Computed values

| Formula | System | Method | Remark | Result |
|---|---|---|---|---|
| polar orthorhombic (Pca21) ZrO2 | biaxial strain 0% in the (011) film plane, domain-wall-free switching along the path that swaps polar and spacer layers | HSE06 on r²SCAN+rVV10 geometries | - | theoretical energy band gap (at the transition state) 5.85 eV |
| AbC BcA-stacked ZrSSe/ZrS2 heterobilayer with ZrSSe on top, ordered Se-Zr-S from the bottom | bottom-up stacking notation, uppercase anions, strained into a commensurate 1×1 cell | HSE06 on r²SCAN+rVV10 geometries | not checked against measurements | theoretical energy band gap 1.27 eV |
| bilayer of GaSe-type GaInSe2 (Se-Ga-In-Se from the bottom) on GaSe-type GaInSe2 (Se-In-Ga-Se from the bottom) in AbbA BccB stacking | sites labeled bottom to top, uppercase for anions and lowercase for cations | r²SCAN+rVV10 | not checked against measurements | theoretical energy band gap 1.51 eV |
| wurtzite-type AlN with lithium substituted on 4.17% and tantalum on 4.17% of the cation sites | cell and ions relaxed to zero stress, single Al44Li2Ta2N48 SQS cell | DFT (PBEsol) | the same calculation in HSE06 missed its lab check | theoretical energy band gap (counting any defect levels) 2.46 eV |
| Be+Si co-substituted rocksalt GaN (cation-site fractions: 4.17% Be, 4.17% Si) | cell and ions relaxed to zero stress, single Ga44Be2Si2N48 SQS cell | DFT (r2SCAN) | the same calculation in HSE06 missed its lab check | theoretical energy band gap (counting any defect levels) 1.26 eV |
| polar o-HfO2 co-doped on the cation sublattice with Si (6.25%) and Sn (6.25%) | cell and ions relaxed to zero stress, single Hf28Si2Sn2O64 SQS cell | HSE06 on r²SCAN+rVV10 geometries | not checked against measurements; the polar phase is strongly distorted | theoretical energy band gap (counting any defect levels) 5.76 eV |
| antipolar Pbca phase of Hf0.5Zr0.5O2 with Y substituted on 12.5% of the cation sites and 3.12% of the O sites vacant for charge compensation | epitaxially strained to the (111) plane of the polar phase at +2% biaxial strain, in its own lowest-energy orientation, single Hf14Zr14Y4O62 SQS | r²SCAN+rVV10 | not checked against measurements | theoretical energy band gap (counting any defect levels) 4.25 eV |
| ZrSSe(Se-Zr-S)/PtSe2 in AbC AbC stacking, ZrSSe on top and its atoms listed from the bottom | bottom-up stacking notation, uppercase anions, strained into a commensurate 1×1 cell | rev-vdW-DF2 | not checked against measurements | theoretical energy band gap 0.30 eV |
| wurtzite AlN with Ca on 8.33% of the cation sites and Ti on 8.33% of the cation sites | (0001) film at -3% biaxial strain, one quasi-random Al40Ca4Ti4N48 cell, uniform polarization reversal through the layered hexagonal structure | HSE06 on r²SCAN+rVV10 geometries | - | theoretical energy band gap (at the transition state) 2.49 eV |
| wurtzite-type AlN with strontium substituted on 8.33% and silicon on 8.33% of the cation sites | cell and ions relaxed to zero stress, single Al40Sr4Si4N48 SQS cell | HSE06 on r²SCAN+rVV10 geometries | this method missed its lab check | theoretical energy band gap (counting any defect levels) 4.12 eV |
| (Ca, Zr) co-substituted perovskite SrTiO3 (2 Ca on Sr sites and 2 Zr on Ti sites per 8 formula units) | single quasirandom supercell with P1 symmetry at zero stress | DFT (LDA) | not checked against measurements | theoretical energy band gap 2.41 eV |
| layered hexagonal GaN (layers constrained to be planar) doped with 18.8% Mg on the cation sublattice and charge-compensated by 6.25% vacancies on the N sublattice | cell and ions relaxed to zero stress, single Ga39Mg9N45 SQS cell | HSE06 on r²SCAN+rVV10 geometries | this method missed its lab check; a structure wasn't relaxed in its final electronic state; a structure has almost no gap, so the k-mesh may be too coarse | theoretical energy band gap (counting any defect levels) 0.25 eV |
| polar o-HfO2 co-doped on the cation sublattice with Ca (6.25%) and W (6.25%) | no applied stress, Hf28Ca2W2O64 quasirandom supercell (one configuration), homogeneous reversal via polar-spacer layer interchange | HSE06 on r²SCAN+rVV10 geometries | another path to the same state is lower | theoretical energy band gap (at the transition state) 4.36 eV |
| polar orthorhombic (Pca21) Hf0.75Zr0.25O2 with Ti on 6.25% of the cation sites | stress-free, one quasi-random Hf23Zr7Ti2O64 cell | hybrid DFT (HSE06) | not checked against measurements | theoretical energy band gap (counting any defect levels) 4.76 eV |
| orthorhombic antipolar ZrO2 (space group No. 61, Pbca) containing uncompensated oxygen vacancies on 1.56% of the O sublattice | in its most stable orientation for a coherent match to the (001) plane of the polar polymorph under 0% biaxial strain, Zr32O63 supercell | HSE06 on r²SCAN+rVV10 geometries | not checked against measurements | theoretical energy band gap (counting any defect levels) 2.30 eV |
| P42/nmc tetragonal HfO2 containing 6.25% yttrium and 3.12% tungsten on the metal sites | cell and ions relaxed to zero stress, single Hf29Y2WO64 SQS cell | HSE06 on r²SCAN+rVV10 geometries | not checked against measurements | theoretical energy band gap (counting any defect levels) 4.36 eV |